Computed values

HSE gives the (11-20) Al5C3N surface (space group P63mc, #186) (Al5C3N termination above Al5C3N, from the bulk band edges) an EA of 3.1 eV.

r²SCAN predicts that the (11-20) surface of LuCuO2 (space group R-3m) (ending in LuCuO2 over LuCuO2, from the bulk band edges) has an EA of 1.5 eV.

r²SCAN gives the (1 0 0) ordered RuSe0.5S1.5 surface (space group P21, #4) (SeS termination above 2 Ru, from the bulk band edges) an EA of 4.6 eV.

HSE gives the (1 1 0) ordered Sr0.8Ca0.2O surface (space group I4/m, #87) (SrO termination above CaO, from the bulk band edges) an EA of -0.3 eV.

r2SCAN+rVV10 predicts that the (10-12) surface of TbAl3Cl12 (space group P3112) (ending in Cl over Cl and 2 Cl, from the bulk band edges) (remark: 4f levels left out) has an EA of 3.6 eV.

HSE predicts that the (0 0 1) weberite-type Ag2NiGaF7 surface (4 F termination above Ag2Ga2, from the bulk band edges) has an EA of 3.8 eV.

HSE gives the (10-10) surface of BiTiTaO6 (space group P-31c) (ending in Ti (out of TiTa) over half a plane of O, half a plane of O, Ta (out of TiTa) and Bi2O4, from the bulk band edges) an EA of 3.0 eV.

HSE gives the (0 0 1) orthorhombic distrontium silicate surface (Sr termination above 2 O, from the bulk band edges) an EA of -1.0 eV.

HSE gives a (0 1 0)-oriented surface of Ge2O3(SO4) (space group Pmn21, #31) (O (out of 3 O) termination above S, 2 O (out of 3 O) and O, from the bulk band edges) an EA of 5.0 eV.

HSE predicts that the (010) surface of Ba3Al4O9 (space group P-1) (ending in O over 2 Al, from the bulk band edges) has an EA of 1.1 eV.

HSE gives a (0 0 1)-oriented surface of pekovite (SrSi2B2O8) (2 O termination above SrB2O, from the bulk band edges) an EA of 0.7 eV.

r2SCAN+rVV10 predicts that a (1 0 0)-oriented surface of Rb2AgCl3 (rubidium silver chloride) (space group Pnma, #62) (Rb termination above Cl (out of AgCl), Rb, Cl, Ag (out of AgCl) and Cl, from the bulk band edges) has an EA of 0.9 eV.